Calculations on Ba2SrZr3O9 (space group P63/m, No. 176) with DFT-r2SCAN yield a computed lowest direct bandgap of 4.02 eV.